WC gives a (100)-oriented surface of NaBeP in P4/nmm (11.2 Å thin film) (remark: doubtful: it includes the strain energy of another functional's geometry) a surface energy of 0.62 J/m2. r2SCAN predicts that ordered FeSi3.5Ge0.5As1.5P2.5 in P1 has a mean distance from Ge to its 4 nearest neighbours of 2.339 Å. PBEsol+DMFT gives a (010)-oriented surface of TaPd2 in Immm (3.8 Å thin film) a largest lasting moment of a d shell in the paramagnet of 0.026 μB, a largest instantaneous moment of a d shell of 0.781 μB and a mass enhancement of the quasiparticles of 1.024. LDA predicts that InGeO3 in P-31m has an electron effective mass of 0.21 m_e. optPBE-vdW gives a neutral Pd-on-Pt antisite in PtPd3Ga4 in R3 (periodic cell with 32 atoms) a density of states within about 0.4 eV of the Fermi level of 0.272 states/eV per atom. r2SCAN gives a (110)-oriented surface of chalcopyrite copper gallium diselenide (4.0 Å thin film) a surface energy of 0.36 J/m2. r2SCAN+SOC gives HfTe4 in P4/mcc a density of states within about 0.4 eV of the Fermi level of 0.213 states/eV per atom. r2SCAN+rVV10 gives Ti2NbIn in Fm-3m a density of states within about 0.2 eV of the Fermi level of 0.834 states/eV per atom and a mean Fermi velocity of 3.805 10⁵ m/s. vdW-DF predicts that a neutral missing Zn atom in Rb2CdZn2S4 in C2/m (periodic cell with 36 atoms) (remark: doubtful) has a net spin moment of the cell of 0.500 μB and a largest spin moment on one atom of 0.191 μB. LDA predicts that a Ga atom occupying a Sn lattice site in thallium tin trichloride in P-1 (on 1 of 6 sublattice sites) has a computed widest gap near the Fermi level of 1.092 eV and a computed gap between filled and empty levels of 0.138 eV. PET-OMAD-S (machine-learned potential) gives Hg3SSe2 in Cmc2_1 a shear modulus (Hill average) of 13.25 GPa, a Young's modulus (Hill average) of 36.66 GPa, a Poisson's ratio (Hill average) of 0.383, a longitudinal speed of sound in a polycrystal of 2.968 km/s, a transverse speed of sound in a polycrystal of 1.292 km/s and an elastic Debye temperature of 143.7 K. vdW-DF2 predicts that a 2D sheet of Li2PdBr6 in P-31m (4 monolayers) has an ionization potential of 7.28 eV. HSE06 gives a (010)-oriented surface of PbSnS2 in C2/m (16.4 Å thin film) (remark: doubtful: the cells may differ in a second way, such as a distortion that only some of them made, so their differences needn't come from the stated change) an electron affinity of 3.35 eV. PBEsol gives a (100)-oriented surface of CaZnGa3 in I-4m2 (4.2 Å thin film) a work function of 3.91 eV. PBEsol predicts that Hf6MoAl in I4/mmm has a formation energy of -0.10 eV/atom. r2SCAN gives neutral C in an interstitial position in MnFeCoNi in I-4m2 (periodic cell with 32 atoms) a density of states within about 0.4 eV of the Fermi level of 0.969 states/eV per atom, a spin polarisation near the Fermi level of -30.49 %, a net spin moment of the cell of 62.37 μB and a largest spin moment on one atom of 3.243 μB. PET-OMat-S (machine-learned potential) predicts that Ni2Cu2Al2In in Amm2 has a volume of 13.5 Å³/atom. r2SCAN+D3(BJ) gives zirconium diselenide in R-3m a lattice constant a of 3.790 Å, a lattice constant c of 18.98 Å, a density of 5.258 g/cm³, a mean distance to the nearest neighbour of 2.690 Å and a mean distance from Zr to its 6 nearest neighbours of 2.690 Å. When ZrSe2 (P-3m1) is measured, the density is 5.47 g/cm³. PBEsol gives a Sr atom occupying a Ta lattice site in wolframite-type gallium tantalate in P2/c (on 1 of 4 sublattice sites) a net spin moment of the cell of 3 μB and a largest spin moment on one atom of 0.461 μB. PBEsol gives In substituting for Al in WFe2Al in P4/mmm (1 in 8) (remark: doubtful: the cells may be in different spin or electronic states, so their differences needn't come from the stated change) a lattice constant a of 2.936 Å, a lattice constant c of 5.776 Å, a mean distance from the doped site to its 8 nearest neighbours of 2.606 Å and a change in volume per atom of 2.894 %. HSE12s gives a (11-20)-oriented surface of CuGeAsS in R3m (7.6 Å thin film) an electron affinity of 4.61 eV. r2SCAN predicts that an Ag atom occupying a Cd lattice site (site 3 of 3) in ordered Cd0.375Hg0.5Zn0.125S in Pm (on 1 of 6 sublattice sites) (remark: doubtful) has a net spin moment of the cell of 0.473 μB and a largest spin moment on one atom of 0.068 μB. r2SCAN gives a neutral O vacancy in Ba2ZrPdO6 in Fm-3m (40-atom cell) a mean outward shift of the defect site's first shell of neighbours of -0.089 Å and a largest shift of a host atom of 0.224 Å. PBEsol+D3 predicts that a 2D sheet of ordered In0.5Ga0.5Te in P3m1 (2 monolayers) (remark: doubtful) has an electron affinity of 3.87 eV.